First-principles data

Calculations on the aqueous conversion of [Bi(NH3)4(H2O)4]³⁺ (distorted dodecahedral, singlet) to [Bi(NH3)4(H2O)3]³⁺ (pentagonal bipyramidal, singlet) (equation balanced using liquid H2O) with r2SCAN-D4/SMD//B3LYP-D4 with no outer waters (remark: not checked against measurements) yield a standard Gibbs energy change at 25 °C of -0.3 kJ/mol.

Calculations on CHCHCHCCCHO(ads) → CHCCCHO(ads) + C$_2$H$_2$(ads) on Mo(110) with harmonic transition-state theory on r2SCAN+rVV10//rev-vdW-DF2 (remark: the same calculation in rev-vdW-DF2 missed its lab check on barriers) yield a log10 of the forward rate constant in s⁻¹ (200 °C) of 9.8, a log10 of the forward rate constant in s⁻¹ (300 °C) of 10.4, a log10 of the forward rate constant in s⁻¹ (400 °C) of 10.8 and a log10 of the backward rate constant in s⁻¹ (300 °C, per site at unit coverages) of -0.2.

With transition-state theory on HSE06-D3(BJ)//r2SCAN+rVV10, we obtain for the reaction [C2H3O2]* + Ru(EtCp)(NC4H4) → EtCp* + [C2H3O2]Ru(NC4H4) (Ru(EtCp)(NC4H4) = (ethylcyclopentadienyl)(pyrrolyl)ruthenium) at a full inhibitor layer of acetic acid (bound by AcOH + NH2* → C2H3O2* + NH3; 4.3 per nm²), less one molecule per cell, on amorphous Si$_3$N$_4$ surface with 4.3 NH$_2$ nm⁻² and 4.3 NH nm⁻² (lateral cell area 1.16 nm², under 10 Pa of gas) (remark: not checked against measurements; from a constrained structure, not a true saddle; its edge-sharing tetrahedra may be unusually reactive; one patch of a glass that a learned potential made; the final products' energy is unknown; the slab has a lower form; with estimated vibrations) a log10 of the net rate per site in s⁻¹, ignoring competing reactions (150 °C) of -53.5, a log10 of the net rate per site in s⁻¹, ignoring competing reactions (250 °C) of -43.6 and a log10 of the net rate per site in s⁻¹, ignoring competing reactions (350 °C) of -36.9.

Calculations on an O atom (bonded to 2 In and 1 Ga at 1.80 to 2.18 Å) in amorphous indium gallium oxide with an atomic In:Ga ratio of 1:1 (quenched sample no. 2, free of defects) with DFT-r2SCAN (remark: such values missed their lab check; a learned potential made the glass; the sign means little, as η is near 1) yield a quadrupole coupling C_Q of ¹⁷O of 5.72 MHz and a field-gradient asymmetry η of 0.90.

Calculations on the gas-phase dissociation Mo(NtBu)H⁺ → MoH⁺ + NtBu with ωB97M-V//ωB97X-D3(BJ) (remark: not checked against measurements; unsure, as CCSD(T) disagrees) yield a dissociation energy at 0 K of 4.95 eV.

With BEEF-vdW on rescaled rev-vdW-DF2 geometries, we obtain for Al-terminated NiAl(100) with one Al atom in the surface plane replaced by Si (remark: the same calculation in rev-vdW-DF2 missed its lab check on pure metals) a segregation energy (from the like site 5.7 Å deep, negative if this site is favored) of -0.10 eV.

With r2SCAN + spin-orbit coupling + Boltzmann transport with a constant mean free path, we obtain for La3Cu4P4O2 (I4/mmm) (r2SCAN structure) (remark: not checked against measurements) a transverse orbital magnetoresistance Δρ/ρ (averaged over three axes, with field times mean free path at 100 T nm) of 1.1 %, a transverse orbital magnetoresistance Δρ/ρ (averaged over three axes, with field times mean free path at 1000 T nm) of 45 %, a longitudinal orbital magnetoresistance Δρ/ρ (averaged over three axes, with field times mean free path at 100 T nm) of 0.38 % and a longitudinal orbital magnetoresistance Δρ/ρ (averaged over three axes, with field times mean free path at 1000 T nm) of 6.7 %.

With a mean-field microkinetic model on rev-vdW-DF2 (worse than guessing on published processes), we obtain for thermal ALD of Ir on Ir(111) from IrF6, then H2 (doses: 10 Pa for 2 s then 100 Pa for 10 s, with 5 s purges) (remark: this model missed its lab check; whether it grows is reversed if a metal atom can join or leave the film with one halogen; no growth of Ir; that may be false, as this functional puts deposition too far uphill) a net Ir growth per cycle (100 °C) of 0.00 atoms/nm², a net Ir growth per cycle (200 °C) of 0.00 atoms/nm², a net Ir growth per cycle (300 °C) of 0.00 atoms/nm² and a net Ir growth per cycle (400 °C) of 0.0093 atoms/nm².

Calculations on Rh with r2SCAN + spin-orbit coupling + Boltzmann transport yield a phonon-limited resistivity at 295 K of 4.78 μΩ cm, a phonon-limited resistivity at 373 K of 6.21 μΩ cm and a phonon-limited resistivity at 673 K of 11.6 μΩ cm.

With PBE0-D3(BJ)//ωB97X-D3(BJ), we obtain for electron-impact ion-pair formation from gas-phase Ni(CO)(PH$_3$) producing Ni(CO)⁻ and PH$_3$⁺ (remark: not checked against measurements) a thermochemical threshold energy at 0 K of 10.66 eV.

Calculations on the gas-phase dissociation HfCl2(OMe) → HfCl(OMe) + Cl with B2GP-PLYP-D3(BJ)//ωB97X-D3(BJ) (remark: not checked against measurements; the spin-orbit correction may lower a closed shell slightly too much) yield a bond dissociation energy at 0 K of 5.10 eV.

Calculations on PtF$_4$* dissociation to PtF$_3$* + F* on Si-terminated PtSi(011) (cell axes ordered b < a < c) with RPBE//rev-vdW-DF2 (remark: this method puts whole depositions too far uphill) yield a reaction energy (each species adsorbed separately) of -1.74 eV.

With ωB97M-V/SMD//B3LYP-D4, we obtain for HF$_2$⁻-mediated Al–N bond breaking with NH$_4$⁺ participation in the AlN model compound Al(OH)$_2$(H$_2$O)-NHAl(OH)$_2$(H$_2$O) in water (reactants plus 3 explicit H2O, preformed etchant complex conc. 1 M, incoming group attaches to the metal first) (remark: this method missed its lab check; the metal has fewer neighbors than in many solids, so may react far more easily than its film; the metal may hold too few waters; ωB97M-V's barriers on metals are below measured ones; forms with a further bridge, which can be much lower, were left out) a Gibbs energy barrier at 25 °C (largest rise from the reactants or any minimum reached first) of 41.7 kJ/mol and a log10 of the Eyring rate per bond in s⁻¹ (25 °C, 1 mol/L of preassociated etchant) of 5.5.

Calculations on benzotriazole adsorbed on bare α-MoO3(010) (coverage 0.77 × 10¹⁴ cm⁻², molecular state) with HSE06-D3//r2SCAN+rVV10 (remark: the gap nearly closes, so it's sensitive to the cell and method) yield an adsorption energy (negative if bound) of -0.49 eV.

With ωB97M-V//ωB97X-D3(BJ), we obtain for the gas-phase ion-pair formation e⁻ + Ta(NtBu)H3 → Ta(NtBu)H2⁺ + H⁻ + e⁻ (remark: not checked against measurements) a thermochemical threshold energy at 0 K of 9.64 eV.

With r2SCAN+rVV10, we obtain for the etch step (*Si)2(*SiH)Si(CH3) + H2O(g) → (*Si)2Si(CH3)(OH) + *SiH2 (H2O breaking the Si-Si dimer bond) on hydrogen-passivated Si(100)-2×1 surface with one hydrogen atom on each dimer atom (A$_{cell}$ = 1.18 nm²) a Si-O distance at the transition state (a bond that the reaction forms) of 1.96 Å, a Si-H distance at the transition state (a bond that the reaction forms) of 2.12 Å, a O-H distance at the transition state (a bond that the reaction breaks) of 1.02 Å, a Si-Si distance at the transition state (a bond that the reaction breaks) of 3.20 Å and a lower bound on the transition state's imaginary frequency of 244 cm-1.

With DFT-r2SCAN, we obtain for an O atom (bonded to 2 In and 2 Zn; 3.88 Å from the defect) at an O vacancy (charge 0; the missing O was bonded to 1 In and 3 Zn; nearest metals Zn at 1.7 Å, Zn at 1.9 Å, In at 2.2 Å, Zn at 2.4 Å and Zn at 3.1 Å) in amorphous In-Zn oxide (In:Zn = 1:3) (remark: such values missed their lab check; a learned potential made the glass; it may ionize in a larger cell) a quadrupole coupling C_Q of ¹⁷O of 3.47 MHz and a field-gradient asymmetry η of 0.47.

Calculations on Co(CH$_2$CHCH$_2$)(CO)$_2$(ads) → Co(CH$_2$CHCH$_2$)(CO)(ads) + CO(ads) on Co(0001) with rev-vdW-DF2 (remark: this method missed its lab check; the saddle has no imaginary mode on a rigid slab) yield an activation barrier from the adsorbed reactant of 0.27 eV.

Calculations on the gas-phase dissociative electron attachment e⁻ + SnCl2(OtBu) → SnCl(OtBu) + Cl⁻ with r2SCAN-D4//ωB97X-D3(BJ) (remark: not checked against measurements) yield a thermochemical threshold energy at 0 K of -1.51 eV.

With DFT-HSE06, we obtain for wurtzite GaN doped with 25% Gd on the cation sites (σ = 0, single SQS configuration, Ga$_{36}$Gd$_{12}$N$_{48}$) (remark: this method missed its lab check; 4f levels left out) a calculated band gap (counting any defect levels) of 2.90 eV.

Calculations on gaseous SiPh(OMe)3 (name: trimethoxy(phenyl)silane) with ωB97M-V//ωB97X-D3(BJ) (remark: not checked against measurements) yield a vertical ionization energy of 9.13 eV and an adiabatic ionization energy of 8.69 eV.

With B3LYP-D4/C-PCM with no outer waters, we obtain for the monocation [Mg(OH)(H$_2$O)$_5$]⁺ in water solution (octahedral, S = 0) a bond length from Mg to hydroxide of 1.960 Å, a shortest bond length from Mg to water of 2.124 Å and a longest bond length from Mg to water of 2.129 Å.

With DFT-r2SCAN, we obtain for an O atom (bonded to 1 In and 3 Zn; 3.89 Å from the defect) at interstitial H (charge +1; as a hydroxyl; nearest metals Zn at 2.3 Å, In at 2.6 Å, In at 2.8 Å, Ga at 2.8 Å and Zn at 3.3 Å) in amorphous mixed oxide of indium, gallium and zinc in the atomic proportions 1:1:2 (remark: not checked against measurements; a learned potential made the glass; without the cell's charged background, about 0.2 eV higher per unit of positive charge; with the core hole its sign may differ) an initial-state O 1s binding-energy shift (relative to its element's mean in the defect-free film) of 0.00 eV and an initial-state O 1s binding-energy shift (relative to the same atom without the defect) of 0.02 eV.

Calculations on V_N near the Si$_3$N$_4$/Si(001) interface (1.6 Å deep in the a-Si$_3$N$_4$ layer measured from interface 2, bonded to 3 Si) with DFT-HSE06 (remark: one site in one model; shallow levels aren't counted) yield a stable charge across the gap of Si of 1 e.